Computed values

[DFT-PBEsol] m-Hf0.5Zr0.5O2 (space group P21/c) with substitutional La at 12.5% of cation sites and F at 6.25% of anion sites, stress-free, Hf14Zr14La4O60F4 SQS supercell, one configuration (remark: not checked against measurements): mean optical dielectric constant = 4.92
[rev-vdW-DF2] gaseous Fe(C19H33)(C5H5) (C19H33 has SMILES CCCCCCCCCCCCCCc1ccc[cH-]1), from the solid, SG C2/c, 4 formula units in the primitive cell: dipole moment = 0.46 D, ⟨Fe–C⟩ = 2.034 Å
[r2SCAN+rVV10 on rev-vdW-DF2 geometries] adsorbate-free rutile-type GeO2(110), ordered monolayer of the carboxylic acid C19H38O2 (R-COOH → RCOO* + H*, R = octadecyl, H* on a surface anion) (remark: not checked against measurements; sensitive to the slab's thickness; a small difference, which magnifies errors): reaction energy ΔE_r per molecule inserted into the monolayer (from 2.80 to 3.74 molecules/nm², negative if downhill) = -3.4 eV, reaction energy ΔE_r per molecule inserted into the monolayer (from 3.74 to 4.20 molecules/nm², negative if downhill) = -1.3 eV
[PBE0-D3(BJ)/SMD//B3LYP-D4] aqueous SiF3-SiH3 + H3O⁺ reaction (acid hydrolysis of the Si–Si bond in a cluster model of silicon), 3 additional explicit water molecules, 1 M etchant, associative mechanism (remark: this method missed its lab check; probably too high, as the hydronium must stay beside the bond): relative Gibbs energy of the pre-reactive complex (25 °C, separated reactants as zero) = 39.3 kJ/mol, Gibbs energy of activation for TS1 measured from the separated reactants (Si-O formation and H transfer, 25 °C) = 101.8 kJ/mol, ΔG(INT) vs. separated reactants (adduct, 25 °C) = 65.7 kJ/mol, Gibbs free energy of TS2 (Si–Si cleavage and H transfer) relative to the separated reactants at 25 °C = 167.7 kJ/mol, relative free energy of the product complex (PC) at 25 °C, with the sum of the isolated reactants set to zero = -47.2 kJ/mol